Computed values

Task: estimate the r2SCAN with HSE06 band edges result for interstitial N in MgZn7Se8 (F-43m) (an ordered alloy, with the pure elements as reservoirs) (remark: a lower state may be missing; not checked against measurements).
Answer: defect formation energy at mid-gap 3.40 eV and equilibrium charge state for a mid-gap Fermi level 0.00 e

Task: estimate the r2SCAN result for an O atom (bonded to 1 In and 3 Zn; 3.78 Å from the defect) at interstitial H (charge +1; as a hydroxyl; nearest metals Zn at 2.3 Å, Zn at 2.4 Å, Zn at 2.5 Å, Zn at 2.6 Å and Zn at 3.1 Å) in amorphous In-Zn oxide (In:Zn = 1:5) (remark: such values missed their lab check; a learned potential made the glass).
Answer: ¹⁷O C_Q 1.59 MHz and EFG asymmetry parameter η 0.79

Q: What does r2SCAN give for In on Hf's site next to interstitial H in monoclinic HfO2 (P21/c) (net spin 0 μB at charge 0 and 1 μB at charge -1) (remark: one charge is never the lowest (negative U); one charge would lose its carrier to a band; from an extrapolated curve; such values missed their lab check)?
A: The structural relaxation energy of the q = -1 state from the atomic positions of the q = 0 state is 0.65 eV and the S (q = -1, from the q = 0 geometry) is 19.

Q: What does r2SCAN give for Co migration by the interstitial mechanism in monoclinic ZrO2 (P21/c) (path: the lowest for long-range travel along one line, charge +2) (remark: a change of spin could lower the barrier; a rival form or path lies close; the supercell may bias an open shell's anisotropy; not checked against measurements)?
A: The ΔP_min, lowest principal value of the transition-state elastic dipole tensor less the orientational average of the ground-state one (P > 0 for expansion) is 4.5 eV, the second-largest eigenvalue of the migration dipole tensor P_sad − ⟨P_gs⟩, ground state averaged over its orientations, positive sign for dilation is 4.6 eV and the largest principal value of the saddle-point elastic dipole tensor relative to the orientationally averaged ground-state dipole tensor (positive for lattice expansion) is 15.1 eV.

Task: estimate the r2SCAN result for interstitial Si at the C core of the Frank partial of vacancy type in SiC (P63mc) (4H polytype, Burgers vector 1/4[0001], line along ⟨11-20⟩, fault plane (0001), lowest core structure found, one defect per 12.3 Å of line).
Answer: lowest-energy site to core center distance (q = +1) 1.6 angstrom and percentage excess in Voronoi volume, in the pristine core, at its preferred site in charge state +1 1.8 %

Task: estimate the PBEsol ΔSCF on r2SCAN+rVV10 geometries result for an In atom (in C5H8InO3; bonded to 3 O, and to 3 O of the surface) of the adsorbed product of the step O-In(acac)2* + H2O → O-In(OH)(acac)* + Hacac (earlier: In(acac)3 binds at O-H and loses acac as Hacac) on amorphous InGaZnO4 with 6.9 OH per nm² (coverage 0.86 per nm²) (remark: its lab check passed, but had no case like this; one small patch, and a learned potential made the glass; the surface is metastable, as it has a lower form; the product may have lower forms).
Answer: In 3d5/2 chemical shift referenced to the substrate's own In 3d5/2 line 0.24 eV

Q: What does PBEsol give for the band of the Hf-O stretch of OH bonded to Hf (mixed with the bend of OH bonded to Hf; the 2nd highest in wavenumber of 3 such; one mode per cell) at the reacting site before the step Hf-O-H* + SiH(NMe2)3 → Hf-O-SiH(NMe2)2* + HNMe2 (earlier: HfCl4 binds at O-H and loses Cl as HCl, then H2O replaces the grafted group's Cl with OH, releasing HCl (three times)) on α-cristobalite SiO2(101) with 4.9 single silanols per nm² (1.6 nm² cell) (remark: not checked against measurements; less sure, as it couples to atoms that were held)?
A: The absolute IR intensity A per cell (E-field perpendicular to the surface) is 1.7 km/mol.

Task: estimate the r2SCAN result for silicon on the aluminum sublattice at the Al-core 90° Shockley partial dislocation in AlAs (F4̄3m) (Burgers vector 1/6⟨112⟩, line along ⟨110⟩, glide plane (111), core structure: glide set, with the double-period reconstruction, one defect per 16.1 Å of line) (remark: this method missed its lab check in Si; includes the potential of a charged line, which depends on the cell).
Answer: binding energy to the dislocation (positive = attractive) at a Fermi level 0.78 eV above the VBM 1.20 eV and binding energy to the dislocation (positive = attractive) at a Fermi level 1.29 eV above the VBM 1.20 eV

Q: What does PBEsol on r2SCAN+rVV10 geometries give for N on the O sublattice at the 180° domain boundary on (010) in polar orthorhombic Hf₀.₅Zr₀.₅O₂ (Pca2_1, No. 29) (with the tetragonal pattern kept and the polar layers in register, cations ordered in planes that alternate along c, at -1% biaxial strain across the polar axis, charge -1, defect at (0.25, 0.75, 0.25) of the non-polar parent's cell, 3-fold O site, one defect per 53 Å² of wall) (remark: not checked against measurements; uncorrected for its images' field, which can attract the wall)?
A: The absolute energy difference between the two domains is 0.032 eV.

Q: What does HSE06 give for La-substituted m-phase Hf₀.₂₅Zr₀.₇₅O₂ (P21/c) with a La cation fraction of 12.5% and a compensating O-vacancy fraction of 3.12% (relaxed lattice parameters and positions (zero stress), one Zr₂₁Hf₇La₄O₆₂ SQS, no configurational averaging) (remark: not checked against measurements)?
A: The shortest pseudocubic lattice parameter is 5.221 angstrom, the intermediate pseudo-cubic cell parameter is 5.249 angstrom and the long-axis lattice parameter of the pseudocubic cell is 5.372 angstrom.

Task: estimate the ωB97M-V/SMD//B3LYP-D4 result for the aqueous SiH(GeH₃)₂-GeH₃ + NH₂O⁻ reaction (Si–Ge cleavage, SiGe cluster model) (extra explicit waters: 3, etchant: 1 M, mechanism: associative) (remark: this method missed its lab check; no saddle was found, so a constrained structure stands in for it).
Answer: electronic energy of the Si–O bond-forming first transition state with respect to the separated reactants -18.4 kJ/mol and ΔE(TS2, Si–Ge cleavage) relative to separated reactants -20.9 kJ/mol

Q: What does ωB97M-V//r2SCAN+rVV10 give for the reaction Sn(CH3COO)2* + 2 F* → Sn vacancy + SnF2(CH3COO)2(g) at a top Sn atom (originally bonded to 6 F) on SnF₄(001) facet (1.65 nm^2 surface supercell) (remark: not checked against measurements)?
A: The E_des(etch product) is 3.88 eV.

Task: estimate the r2SCAN result for AlTi₂N (P6₃/mmc) (MAX phase, uniaxial tension along [101̄0], all other stress components relaxed).
Answer: volume change at 1% tensile strain 0.6 %, volume change at 2.5% tensile strain 1.5 %, volume change at 5% tensile strain 3.0 %, volume change at 7.5% tensile strain 4.5 %, volume change at 10% tensile strain 5.9 % and volume change at 12.5% tensile strain 7.4 %

Task: estimate the RPBE ΔSCF on r2SCAN+rVV10 geometries result for a C atom (in C9H24N3Zr; bonded to 2 H, N and C; C-N 1.47 Å, C-C 1.52 Å) of the adsorbed product of the step Zr(NEtMe)4 → Zr(NEtMe)3* + NEtMe* on bare TiN(100) (coverage 0.86 per nm²) (remark: its lab check passed, but had no case like this; the product may have lower forms; the hole is probably overscreened in this small cell).
Answer: C 1s core-level binding energy relative to E_F (calibrated against one experimental peak) 286.77 eV

Task: estimate the optB86b-vdW result for a bilayer of HfSSe (S-Hf-Se from the bottom) on SnS2 in AbC BaC stacking (sites lettered from the bottom, anions in capitals, strained to a common lattice) (remark: not checked against measurements).
Answer: out-of-plane potential difference (top minus bottom, in vacuum) 8.9 mV, interlayer shear mode frequency in the rigid-layer approximation 16.9 1/cm and rigid-layer breathing mode frequency 32.0 1/cm

Task: estimate the optB88-vdW//rev-vdW-DF2 result for SiH₂CH₃ adsorbed on (112)-oriented, Si-terminated tetragonal WSi₂ after prior adsorption of 12.9 O atoms/nm² (cell cross-section 1.24 nm^2) (remark: the same calculation in rev-vdW-DF2 missed its lab check on clean surfaces; the surface itself rearranges; may include a further rebuilding of the surface).
Answer: reaction energy to form it from the gases CH₄, SiH₄ and H₂ -0.21 eV

Task: estimate the r2SCAN result for interstitial H near the interface of Al2O3 on cation-terminated In0.5Ga0.5As(001) (4.3 Å into the In0.5Ga0.5As from interface 1, the upper cation-terminated (001) face of In0.5Ga0.5As against Al2O3, bonded to 1 As at charge +1, bonded to 1 Ga at charge -1, Fermi level at the VBM of In0.5Ga0.5As, against H2 molecules) (remark: one site in one model; not checked against measurements).
Answer: defect formation energy in charge state 0 1.63 eV and defect formation energy in charge state -1 1.83 eV

Task: estimate the PBEsol on HSE06 geometries result for magnesium incorporated on the aluminum sublattice in theta-Al₂O₃ (C2/m) (defect charge 0, S = 1/2, Al position (6 × O, d_avg = 1.93 Å), ~C1 point symmetry) (remark: HSE06, which gave the structure, may spread the hole too far).
Answer: spin population summed over all Al atoms -0.01 electrons, spin population summed over all Mg atoms 0.00 electrons and spin population summed over all O atoms 1.01 electrons

Q: What does r2SCAN+rVV10 give for the reaction H2O(g) → OH* + H* (dissociative adsorption; OH goes to the In atom and H to the Sb atom) at two bonded surface atoms (bare In and bare Sb) on clean (110)-oriented InSb surface (periodic surface cell, 1.80 nm²)?
A: The transition-state interatomic distance of the O–In bond made in the reaction is 2.09 angstrom, the transition-state interatomic distance of the H–Sb bond made in the reaction is 1.85 angstrom, the TS bond length of the O–H bond that is cleaved is 1.56 angstrom and the lower limit of the transition-state imaginary frequency is 617 1/cm.

Task: estimate the LAK + Landauer transport result for the bcc Mo Σ3(110) twist GB with Ni solute (solute in place of Mo, solute density per area 4.75 nm⁻²) (remark: the same calculation in r2SCAN missed its lab check on pure metals' clean boundaries; may not be converged).
Answer: solute-induced increase in specific grain boundary resistance 0.008 fΩ m², area-specific resistance 0.799 fΩ m², 1 − T̄ (T̄ = mean electron transmission probability) 47.1 % and Landauer conductance per unit area 0.5887 ×10¹⁵ S/m²

Task: estimate the r2SCAN+rVV10 result for the reaction Ga* + 3 F* + 3 H2O(g) → Ga vacancy + Ga(OH)3(g) + 3 HF(g) at a top Ga atom (originally bonded to 5 F) on fivefold site of GaF₃(011̄2) (2.01 nm^2 surface supercell) (remark: this method missed its lab check on which materials etch).
Answer: overall ΔE per removed atom 5.44 eV

Q: What does HSE06 give for polar orthorhombic (Pca21) Hf₀.₂₅Zr₀.₇₅O₂ with Si on 3.12% of the cation sites (relaxed lattice parameters and positions (zero stress), one Zr₂₄Hf₇SiO₆₄ SQS, no configurational averaging)?
A: The ε_r^S (static, mean) is 24.8, the ε_a at fixed strain (static, long axis) is 20.4, the clamped static relative permittivity along b is 27.1 and the clamped static relative permittivity along the polar axis c is 26.9.

Task: estimate the ωB97M-V/C-PCM//B3LYP-D4 result for the aqueous oxidation of the Si-Si bond of SiH(SiH3)2-SiH3 (a cluster model of silicon) by H2O2 (2 further explicit waters, etchant at 1 mol/L, multistep oxidation) (remark: this method missed its lab check).
Answer: largest free energy barrier at 25 °C measured from the reactants or any preceding minimum 139.6 kJ/mol and base-10 logarithm of the per-bond Eyring rate in s⁻¹ at 25 °C and an etchant concentration of 1 mol L⁻¹ -11.7

Q: What does r2SCAN on r2SCAN+rVV10 geometries give for 2H-MoS₂:F (P63/mmc, [F] = 7.7×10²⁰ cm⁻³, 2.08% of S sites) (no SOC, bulk layered, periodic neutral dopants at the undoped r2SCAN+rVV10 lattice constants, m site) (remark: not checked against measurements; another form is close in energy, and other methods may prefer it; other states lie between the host-like edges)?
A: The calculated energy gap change due to doping, between the band edges of host character is 0.009 eV.

Q: What does r2SCAN+rVV10 give for the band of the antisymmetric Hf-O stretch of O bonded to Hf and three La (mixed with the antisymmetric La-O stretch of O bonded to Hf and three La; one mode per cell) at the reacting site after the step O-H* + O-HfCl3* → (O)2HfCl2* + HCl (earlier: HfCl4 binds at O-H and loses Cl as HCl) on hexagonal La₂O₃(0001) hydroxylated to 10.0 OH groups per nm² (supercell cross-section 1.2 nm²) (remark: one of several forms of this termination; the product may have lower forms; less sure, as it couples to atoms that were held)?
A: The participation of the named motion in the band is 41 %.

Q: What does r2SCAN give for an In atom (bonded to 6 O; 3.89 Å from the defect) at an O vacancy (charge +2; the missing O was bonded to 2 In and 1 Ga; nearest metals In at 2.2 Å, In at 2.2 Å, Ga at 2.9 Å, In at 3.1 Å and Ga at 3.2 Å) in a-InGaO (In:Ga = 2:1) (remark: not checked against measurements; a learned potential made the glass; without the cell's charged background, about 0.2 eV higher per unit of positive charge; with the core hole its sign may differ)?
A: The ΔE_B(In 1s, initial state) with respect to the pristine-film In average is 0.42 eV and the In 1s BE shift (initial state only, same atom, defective minus pristine) is 0.04 eV.

Q: What does DD-r2SCAN give for beryllium incorporated on the gallium sublattice next to scandium incorporated on the gallium sublattice in hexagonal GaN (M_tot = 1 μ_B at q = 0, M_tot = 0 μ_B at q = -1) (remark: from an extrapolated curve; such barriers missed their lab check, and real ones can be far lower)?
A: The electron capture barrier from Marcus theory (initial charge state 0) is 0.69 eV, the hole capture barrier E_b (classical, CCD, initial charge state q = -1) is 0.03 eV and the non-radiative hole-capture barrier by Marcus theory, starting from charge state -1 is 0.02 eV.

Q: What does DD-PBE0 on HSE06 geometries give for iron incorporated on the magnesium sublattice in rock-salt MgO (charge -1, spin 3/2, about D2h symmetry, nucleus: O with 5 Mg at 2.01 to 2.09 Å and 1 Fe at 2.22 Å, 2.22 Å from the atom with the most spin, mean of 2 alike)?
A: The ¹⁷O isotropic hyperfine coupling constant is -10.0 MHz, the anisotropic ¹⁷O hyperfine coupling constant b (A∥ = a + 2b) is -1.38 MHz, the ¹⁷O quadrupole coupling constant is 0.38 MHz and the net unpaired spin inside the atomic Voronoi polyhedron is 0.027 electrons.

Q: What does r2SCAN ΔSCF on r2SCAN+rVV10 geometries give for a surface Si atom (bonded to Si, and to 3 F of the adsorbate; 2.3 Å above the adsorbate-free surface's top heavy atom) beside reacted ClF3 (split into Cl (on Si) and 3 × F (on Si)) on hydrogen-passivated Si(110) surface with one H per outermost Si atom (adsorption density 0.80 nm⁻²) (remark: other products may be lower)?
A: The binding energy E_b of the silicon 2p3/2 level with respect to the vacuum level of the surface without adsorbates (calibrated to one measured line) is 107.50 eV, the Si 2p3/2 chemical shift referenced to the substrate's own Si 2p3/2 line is 3.62 eV, the initial-state part of BE(Si 2p3/2) − BE(substrate Si 2p3/2) is 1.80 eV and the Si 2p3/2 final-state shift vs. the substrate line is 1.82 eV.

Task: estimate the DD-PBE0 on HSE06 geometries result for manganese incorporated on the aluminum sublattice in wurtzite AlN (P6₃mc) (charge +2, spin 1, about C3v symmetry, nucleus: Al with 4 N at 1.87 to 1.97 Å, 3.12 Å from the atom with the most spin, mean of 3 alike) (remark: the isotropic part lacks core polarization).
Answer: ²⁷Al isotropic hyperfine coupling constant 5.49 MHz and ²⁷Al anisotropic hyperfine constant b (A∥ = a + 2b) 1.06 MHz

Q: What does HSE06 ΔSCF on r2SCAN+rVV10 geometries give for a C atom (in C12H30N3Ti; bonded to 2 H, N and C; one of 6 alike) of the adsorbed product of the step O-H* + Ti(NEt2)4 → O-Ti(NEt2)3* + HNEt2 on hydroxylated anatase TiO₂(001) surface (4.7 terminal OH/nm²) (adsorption density 0.78 nm⁻²) (remark: not checked against measurements; the real surface's full reconstruction is left out; the product may have lower forms)?
A: The core-level C 1s binding-energy shift (relative to C bonded to 2 H, N and C in gaseous Ti(NEt2)4) is -0.03 eV.

Q: What does HSE06-D3(BJ) on r2SCAN+rVV10 geometries give for the HfSSe/ZrS₂ heterobilayer (HfSSe on top, ordered S-Hf-Se from the bottom) under interlayer sliding from AbC AbC to AbC BcA stacking (stacking order: bottom → top, anions: uppercase, in-plane lattices: strained to match) (remark: not checked against measurements)?
A: The change in electrostatic potential difference across the slab (vacuum above minus vacuum below) is -15.2 mV and the switchable out-of-plane polarization P_2D (half the absolute change in dipole per area) is 0.067 pC/m.